Computed values

DFT (r2SCAN) gives O2Si [I-4] a static dielectric constant of 4. Measurements on O2Si (amorphous, fused quartz) find a static permittivity of 3.9 (at 1 MHz). DFT-PBEsol predicts that LaNaOSe [P4/nmm] has a static dielectric constant of 18. DFT-PBEsol predicts that Br2Cs2F4Te [I4/mmm] has a static dielectric constant of 7. r2SCAN+D3(BJ)-ATM predicts that IO6RhSr [P312] has a static dielectric constant of 9. DFT-PBEsol gives Ga2MgSe3Te [P1] a static dielectric constant of 10. DFT (r2SCAN) gives AgCl6Na2Y [R3] a static dielectric constant of 7. DFT-PBEsol gives IrPSe [Pmn2_1] a static dielectric constant of 20. DFT-PBEsol predicts that GaInS2Te2Zn [P1] (remark: doubtful) has a static dielectric constant of 12. r2SCAN+D3(BJ) gives InNa2O4Y [P2/m] a static dielectric constant of 12. r2SCAN+D3(BJ) predicts that tetragonal scheelite BiO4V (uniaxially strained by +2% along [001]) has a static dielectric constant of 73. When unstrained BiO4V (monoclinic scheelite) is measured, the static permittivity is 68 (ceramic, at microwave frequency). DFT-PBEsol predicts that CuAgBi2O4 [C2/m] (remark: doubtful) has a static dielectric constant of 26. DFT (r2SCAN) gives CNaP [Cc] a static dielectric constant of 7.